Compound; Case; Theory; Remark; Valence band maximum relative to the vacuum above, at 0.84 of the way from Γ to X [eV]; CBM energy at 0.84 of the distance from Γ to Y, referenced to the top-surface vacuum level [eV]
an SnS-type monolayer of PbSnSSe (Sn and Se above, Pb and S below); relaxed from a polar start; HSE06 on r2SCAN+rVV10 geometries; not checked against measurements; -4.769; -3.185